Calculated properties

PBEsol gives the 1:1:1 F/I/OLi-terminated Ge(111) surface (ε = −2%) a grafting reaction energy of -0.756 eV per site. VASP (PBE) gives H/SH-modified (111) diamond (θ_H = 2/3, θ_SH = 1/3) a grafting reaction energy of 0.362 eV per site and an ionization energy of 4.46 eV.